Simulation summary

We ran mBEEF on trigonal CsCrSO₆ (P312) and found that its electron effective mass m* is 1.97 m₀.

When monoclinic Ge₃STe₂ (Cm) is calculated with r2SCAN meta-GGA, the direction-averaged hole mass mh (harmonic mean) is 0.257 m₀, the GH is 17.11 GPa, the Hill Young's modulus EH is 43.29 GPa, the Voigt-Reuss-Hill Poisson ratio ν_VRH is 0.265 and the longitudinal wave velocity of the polycrystalline aggregate is 3.153 km s⁻¹.

We ran WC on hexagonal Ba₂PtIrSb₂ (P6̄m2) and found that its heat of formation is -0.7 eV per atom.

We ran DFT-LDA on trigonal Ni₃Pd₂Cu (P3̄m1) (at 3 GPa) and found that its magnetization M is 0.4 μ_B/atom.

When rhombohedral TlAlF₆ (R3̄) is calculated with r2SCAN meta-GGA, the density is 5.675 g/cc, the mean NN distance is 1.853 Å, the lattice parameter a is 5.031 Å, the c lattice constant is 13.83 Å and the average of the 6 shortest interatomic distances from the Al site is 1.807 Å.

When tetragonal AuScTe₂ (I4̄2d) is calculated with SevenNet-l3i5 (machine-learned potential), the GH is 5.88 GPa, the Hill Young's modulus EH is 16.99 GPa, the second-order elastic constant C11 is 56.31 GPa, the second-order elastic constant C12 is 48.10 GPa, the second-order elastic constant C13 is 47.49 GPa and the second-order elastic constant C33 is 55.07 GPa.

We ran DFT (PBEsol) on tetragonal SrMnAlIn₂ (P4/mmm) (remark: not the ground state; doubtful; without LO-TO splitting) and found that its maximum zone-center phonon frequency (no LO-TO splitting) is 428 cm⁻¹.

When rhombohedral Ba₂SrRuS₆ (R3̄) is calculated with r2SCAN meta-GGA (remark: doubtful: it includes the strain energy of another functional's geometry), the heat of formation is -1.3 eV per atom.

We ran HSE06+D3 on triclinic C₄H₁₀N₄O₂ (P1̄) (at 4 GPa) (remark: doubtful) and found that its direction-averaged hole mass mh (harmonic mean) is 6.158 m₀.

When orthorhombic Sc₄BiSe₃ (Pmmm) (ε_[010] = +1.2%, uniaxial) is calculated with DFT-LDA, the mean density of states in a window of roughly ±0.2 eV centred on EF is 0.588 states/eV per atom.

When hexagonal Mg₂RuAl (P6₃/mmc) is calculated with WC, the calculated band gap is 0.0 eV.

When tetragonal ordered Cs₀.₅K₀.₅GaPb (P4mm) is calculated with HSE06 hybrid DFT, the calculated band gap is 0.0 eV.

We ran HSE06 hybrid DFT on Mn2Ni4PtPd (Pmmm) (remark: doubtful: it relaxed to a cell whose proportions differ from the given one's by over 8%) and found that its V/N is 13 Å3/atom.

We ran DFT (PBEsol) on trigonal CaLaAg₂Pb₂ (P3̄m1) and found that its second-order elastic constant C33 is 65.06 GPa, its second-order elastic constant C44 is 31.15 GPa, its Voigt-Reuss-Hill Poisson ratio ν_VRH is 0.248, its longitudinal wave velocity of the polycrystalline aggregate is 3.382 km s⁻¹, its vt (polycrystal) is 1.957 km s⁻¹ and its elastic-constant Debye temperature TD is 219.7 K.

When orthorhombic ordered Sn₀.₂₅Ge₀.₁₂₅Si₀.₆₂₅ (Imm2) is calculated with DFT-LDA (remark: doubtful: it includes the strain energy of another functional's geometry), the heat of formation is 0.1 eV per atom.

When monoclinic CdN₄H₈Cl₂ (C2/m) is calculated with PET-OMat-S+D3(BJ) (machine-learned potential) (remark: without LO-TO splitting), the maximum zone-center phonon frequency (no LO-TO splitting) is 3376 cm⁻¹.

We ran HSE06 hybrid DFT on rhombohedral molybdenum diboride (remark: doubtful: it includes the strain energy of another functional's geometry) and found that its heat of formation is -0.5 eV per atom. As measured, MoB2 (hexagonal, P6/mmm) has a formation enthalpy of -96.2 kJ/mol, or -0.332 eV/atom (298 K).

We ran r2SCAN0 on CuGeF4 (C2/c) (at 9 GPa) and found that its maximum local spin moment is 0.852 μ_B.

We ran PET-OMat-S (machine-learned potential) on cubic Zr₄N (Pm3̄m) and found that its longitudinal wave velocity of the polycrystalline aggregate is 5.561 km s⁻¹, its vt (polycrystal) is 2.937 km s⁻¹ and its elastic-constant Debye temperature TD is 366.4 K.

We ran SCAN on orthorhombic PdNi₂B (Cmcm) (under biaxial strain of -0.5% in the (001) plane) and found that its mean density of states in a window of roughly ±0.2 eV centred on EF is 0.594 states/eV per atom.

We ran GAM on monoclinic zinc tungsten oxide (ZnWO₄) (P2/c) (under biaxial strain of +1% in the (010) plane) and found that its electron effective mass m* is 1.65 m₀.

We ran r2SCAN meta-GGA on tetragonal Hf₄ZnIn₃ (I4/mmm) and found that its calculated band gap is 0.0 eV.

When 4H-Ag (P63/mmc) (-2% uniaxial strain along [11-20]) is calculated with PBEsol+SOC, the mean density of states in a window of roughly ±0.2 eV centred on EF is 0.277 states/eV per atom and the ⟨vF⟩ is 13.53 10⁵ m/s.

When rhombohedral Ni₃Te₄ (R3̄m) is calculated with DFT (PBEsol), the elastic-constant Debye temperature TD is 208.2 K.